Simulation summary

DFT (PBEsol) run on In₂NP(11-20) [P3m1], 7.6 Å film finished: average distance from each atom to its closest neighbor = 2.207 angstrom, height difference between the highest and lowest nuclei in the film = 6.901 angstrom, min. internuclear distance = 2.066 angstrom
DFT (PBE) run on Sc2Nb2BC [Cm], Hf substituting for Sc (site 3 of 3), 12.5% Hf finished: unit-cell parameter a = 11.19 angstrom, unit-cell parameter b = 6.502 angstrom, c = 6.477 angstrom, ⟨dNN⟩ (dopant site, 3-fold coordination) = 2.325 angstrom, change in cell volume per atom = -0.374 %
HSE06@PBE run on MoWS₃Se [Cm], 2D sheet, 1 layer (remark: doubtful) finished: ionization potential = 6.01 eV
AM05 run on SnNi₃ [Pmmn], neutral nickel vacancy defect (site 2 of 2), 32-atom cell finished: average DOS within approximately ±0.4 eV of the Fermi level = 0.782 states/eV per atom
DFT (PBE) run on HfTi₂CN₂ [Immm] finished: unit-cell parameter a = 3.096 angstrom, unit-cell parameter b = 4.434 angstrom, c = 9.263 angstrom, mass density = 8.208 g/cm³, average distance from each atom to its closest neighbor = 2.179 angstrom, min. internuclear distance = 2.164 angstrom
SevenNet-0 (machine-learned potential) run on MgCd4HgSeS5 [Cm] finished: Voigt–Reuss–Hill shear modulus = 13.92 GPa, VRH Young's modulus = 38.14 GPa, highest zone-center phonon frequency of the computed cell = 313.5 cm⁻¹, enthalpy of mixing ΔH_mix from the Cm end members MgCd₄HgSe₆ and MgCd₄HgS₆ = 7.103 meV/atom, isotropic Poisson ratio (VRH) = 0.370, vL (polycrystal) = 3.764 km s⁻¹
HSE06@PBE run on alpha-NaFeO2-type potassium bismuth disulfide(11-20), 12.3 Å film finished: CBM depth below vacuum = 2.42 eV
DFT (PBEsol) run on AlGa₂N₃(11-20) [P3m1], 7.9 Å film finished: ionization potential = 5.67 eV
DFT (PBEsol) run on Hg₂Mg(1 0 1) [I4/mmm], 10.5 Å film finished: calculated band gap = 0.00 eV; vs lab value: bulk Hg2Mg (tI6 (MoSi2), I4/mmm): band gap 0 eV (a metal, no gap)
PET-OMAD-S (machine-learned potential) run on GaIn₂Sb₃ [P3m1], neutral antisite antimony on the indium sublattice (site 1 of 2), under +2% of biaxial strain in the (0001) plane ({111} on the underlying cubic axes), 24-atom cell, from the pure elements finished: defect formation energy = 0.91 eV
DFT (PBE) run on Sm (samarium metal) [R-3m] finished: total magnetic moment per atom = 6.59 μ_B/atom
DFT (PBEsol) run on In₂CuLiTe₄ [I-4], neutral lithium vacancy defect, under +2% of biaxial strain in the (001) plane, 32-atom cell, from the pure elements finished: defect formation energy = 2.12 eV
vdW-DF-cx run on SnHf₃Si₂Ge₂O₁₆ [Pmm2] (remark: doubtful: it includes the strain energy of another functional's geometry) finished: enthalpy of mixing ΔH_mix from the Immm end members Sn₂SiGeO₈ and Hf₂SiGeO₈ = 4.800 meV/atom
DFT (PBE) run on hexagonal close-packed osmium, neutral interstitial hydrogen atom, 36-atom cell, from the pure elements finished: defect formation energy = 0.85 eV
HSE06@PBE run on ordered InSe₀.₅S₀.₅ [P6₃mc], 2D sheet, 1 layer (remark: doubtful) finished: CBM depth below vacuum = 4.28 eV
PBE+D3(BJ) run on Sn₅CdO₆ [Pm], 2D sheet, 1 layer (remark: doubtful) finished: CBM depth below vacuum = 3.62 eV